Calculated properties

compound  symmetry  case  theory  remark  result
Al₂NP  C222, no. 21  with +0.8% equibiaxial strain parallel to (110) in the ordered crystal's frame  r²SCAN  doubtful  density of states within about 0.4 eV of the Fermi energy 0.048 states/eV per atom
AlZrN₂  P3̄m1, no. 164  -  GGA-PBE  -  density of states within about 0.4 eV of the Fermi energy 0.246 states/eV per atom
SnGaCu₆  P6̄m2, no. 187  neutral interstitial H (Hᵢ), supercell size: 24 atoms  GGA-PBEsol  -  density of states within about 0.4 eV of the Fermi energy 0.284 states/eV per atom
tetragonal WSi2  I4/mmm  V substituting for W, 20% V  r²SCAN  -  density of states within about 0.4 eV of the Fermi energy 0.215 states/eV per atom
AgPdMg₂  P4/mmm, no. 123  Pb incorporated on the Ag sublattice (Pb_Ag), site fraction 1/8  GGA-PBEsol  -  density of states within about 0.4 eV of the Fermi energy 0.330 states/eV per atom
Mo3CrN4  P-3m1  -  GGA-PBEsol  -  density of states within about 0.4 eV of the Fermi energy 0.504 states/eV per atom
InMgBa₂Ge₂  Pmm2, no. 25  -  GGA-PBEsol  -  density of states within about 0.4 eV of the Fermi energy 0.483 states/eV per atom
TaMnSe₂Te₂  P6̄m2, no. 187  Pb incorporated on the Mn sublattice (Pb_Mn), site fraction 1/4  GGA-PBE  not the ground state  density of states within about 0.4 eV of the Fermi energy 0.601 states/eV per atom; spin polarisation of the electronic states near the Fermi level 9.07 %; highest spin moment of any atom 3.590 μ_B
ordered In₀.₅Ga₀.₅Se  P4/mmm, no. 123  neutral In-site vacancy (V_In), supercell size: 32 atoms  r²SCAN  -  density of states within about 0.4 eV of the Fermi energy 0.338 states/eV per atom
NaMg4Sc  F-43m  neutral Sc-on-Na antisite, 24-atom cell  GGA-PBE  -  density of states within about 0.4 eV of the Fermi energy 0.844 states/eV per atom
GeSi4C4Sn  Cm  neutral Ge-on-C antisite (site 3 of 4), 30-atom cell  GGA-PBEsol  -  density of states within about 0.4 eV of the Fermi energy 0.160 states/eV per atom
Mo₂W₂SeTe₇  Pm, no. 6  -  rVV10  -  density of states within about 0.4 eV of the Fermi energy 0.319 states/eV per atom